{"compound": "Ce3Ga", "space_group": "Pm-3m", "method": "PBE+SOC", "near-Fermi-level density of states (DOS, window half-width ≈ 0.2 eV) [states/eV per atom]": 2.876, "⟨v_F⟩ [10⁵ m/s]": 1.395}
{"compound": "Fe2Co3Ni3", "space_group": "Pmmm", "method": "GGA-PBEsol", "near-Fermi-level density of states (DOS, window half-width ≈ 0.2 eV) [states/eV per atom]": 0.841, "spin polarization near E_F [%]": -57.80, "maximum local spin moment [Bohr magnetons]": 2.635}
{"compound": "γ-TiCu", "space_group": "P4/nmm", "system": "at 8 GPa", "method": "SCAN", "near-Fermi-level density of states (DOS, window half-width ≈ 0.2 eV) [states/eV per atom]": 0.544, "⟨v_F⟩ [10⁵ m/s]": 4.039}
{"compound": "Mo6RuNi", "space_group": "Pm-3", "system": "-4.5% uniaxial strain along [001]", "method": "GGA-PBEsol", "near-Fermi-level density of states (DOS, window half-width ≈ 0.2 eV) [states/eV per atom]": 1.227, "strain energy E_s [meV atom⁻¹]": 44.01, "σ (uniaxial, tension positive) [GPa]": -22.15}
{"compound": "Ni3Zn3GaBi", "space_group": "Amm2", "method": "PW91", "near-Fermi-level density of states (DOS, window half-width ≈ 0.2 eV) [states/eV per atom]": 0.473}
{"compound": "Cd2HfZrO6", "space_group": "P4/mmm", "method": "GGA-PBE", "remark": "doubtful", "near-Fermi-level density of states (DOS, window half-width ≈ 0.2 eV) [states/eV per atom]": 0.076}
{"compound": "ScBN2", "space_group": "R-3m", "method": "LDA", "remark": "doubtful", "near-Fermi-level density of states (DOS, window half-width ≈ 0.2 eV) [states/eV per atom]": 0.189}
{"compound": "ZrTi2N3", "space_group": "Immm", "method": "WC", "near-Fermi-level density of states (DOS, window half-width ≈ 0.2 eV) [states/eV per atom]": 0.410}
{"compound": "FeCoPt2B4", "space_group": "Pm", "system": "on the lattice of FeCoNi2B4", "method": "r²SCAN", "near-Fermi-level density of states (DOS, window half-width ≈ 0.2 eV) [states/eV per atom]": 0.286}
{"compound": "HfSnSe4", "space_group": "P-3m1", "system": "on the lattice of HfTiSe4", "method": "PBE+D3(BJ)", "near-Fermi-level density of states (DOS, window half-width ≈ 0.2 eV) [states/eV per atom]": 0.127}
{"compound": "TaVW2", "space_group": "P2/m", "method": "GGA-PBE", "near-Fermi-level density of states (DOS, window half-width ≈ 0.2 eV) [states/eV per atom]": 0.830, "modulus of rigidity (Hill average) [GPa]": 74.89, "polycrystalline Young's modulus (Hill) [GPa]": 203.8, "ν (Hill average)": 0.361, "polycrystalline longitudinal sound velocity [km s⁻¹]": 4.691, "isotropic aggregate V_S [km s⁻¹]": 2.190}
{"compound": "B2NAs", "space_group": "C2/m", "method": "rev-vdW-DF2", "near-Fermi-level density of states (DOS, window half-width ≈ 0.2 eV) [states/eV per atom]": 0.133}